Computed values

According to r2SCANh, Ga2AlBN4 (P-42m) has a calculated smallest valence-to-conduction band gap at the same k-point of 4.141 eV. According to BLYP, ordered Ga0.5Al0.5Sb (P-4m2) has a calculated smallest valence-to-conduction band gap at the same k-point of 0.495 eV. According to PBE0, ordered Si0.5Sn0.5 (P63mc) (+1.5% biaxial strain in the (0001) plane) has a calculated smallest valence-to-conduction band gap at the same k-point of 1.240 eV. According to GW (G0W0 from PBEsol), ordered Sc0.5Al0.5N (P3m1) (-4.5% biaxial strain in the (0001) plane) has a calculated smallest valence-to-conduction band gap at the same k-point of 4.169 eV. According to hybrid DFT (HSE06), vacancy-ordered double perovskite Cs2SnI6 has a calculated smallest valence-to-conduction band gap at the same k-point of 0.990 eV. At the GW (G0W0 from PBEsol) level, Al3PAs2 (I-4m2) shows a calculated smallest valence-to-conduction band gap at the same k-point of 2.450 eV. At the DFT-PBE level, B3N2As (I-4m2) (-0.8% biaxial strain in the (001) plane) shows a calculated smallest valence-to-conduction band gap at the same k-point of 0.951 eV. At the HSE06@PBE level, SnCdTe2 (P-4m2) shows a calculated smallest valence-to-conduction band gap at the same k-point of 1.136 eV. At the hybrid DFT (HSE06) level, half-Heusler TaFeSb shows a calculated smallest valence-to-conduction band gap at the same k-point of 2.468 eV. At the GW (G0W0 from PBE) level, antifluorite K2Se shows a calculated smallest valence-to-conduction band gap at the same k-point of 3.903 eV. According to B3LYP, hexagonal diamond Si (P63/mmc) (-3% biaxial strain in the (10-10) plane) (remark: doubtful: the step to a band edge, which was taken from another method's bands, may not hold here) has a calculated smallest valence-to-conduction band gap at the same k-point of 1.855 eV. As measured, unstrained Si (Fd-3m) has a smallest direct gap of 3.4 eV (298 K, at Γ). According to TPSS, ordered Mg0.5Cd0.5S (P-4m2) has a calculated smallest valence-to-conduction band gap at the same k-point of 2.339 eV.